Computed values

* MnFe₂HfO₆ in R3, No. 146: r2SCAN+U density 6.62 g/cm³
* TlCaBr₃ in Pnma, No. 62: r2SCAN+rVV10 share of Tl s in the valence edge 25 %
* Mg₂Co₄GeO₈ in I4/mmm, No. 139: r2SCAN+U volume 10.1 Å³ per atom
* TaFeRu₂ in Fm3̄m, No. 225: PBE energy of formation -0.18 eV per atom
* LiMn₄AsSe₃ in Cm, No. 8: r2SCAN density 4.15 g/cm³, cohesive energy 3.59 eV/atom
* NaLiGa2Te4 in I-4: HSEsol calculated least direct gap 2.50 eV, density 4.50 g/cm³, energy above competing phases 26 meV/atom
* calcite CaCO₃ in R3̄c, No. 167: r2SCAN Young's modulus 89 GPa [observed: Young's modulus 84.3 GPa (calcite)]
* HfB in R3̄m, No. 166: PBE bulk modulus 173 GPa
* NaBC in P6₃/mmc, No. 194: QSGW with the vertex band gap by QSGW with the vertex 2.20 eV, least direct gap by QSGW with the vertex 2.30 eV
* CuClF in Pmmn, No. 59: r2SCAN+rVV10 calculated band gap 0.94 eV
* Hf2SnO6 in P42/mnm: HSE06 calculated band gap 4.69 eV
* LiY₅Sn₃ in P6₃/mcm, No. 193: PBE density 5.55 g/cm³, energy above competing phases 65 meV/atom, cohesive energy 4.19 eV/atom, states at Fermi level 0.82 per eV per atom
* Cu₂Mn₃F₁₀ in P1, No. 1: r2SCAN+U energy of formation -2.48 eV per atom
* Ba₃Zr₂Os₂O₁₂ in Pn3̄m, No. 224: r2SCAN energy of formation -2.67 eV per atom
* MnCoNi₂ in I4/mmm, No. 139: r2SCAN net moment 1.71 μB per atom
* TlBiCdTe3 in R3m: r2SCAN+rVV10 net moment 0.00 μB per atom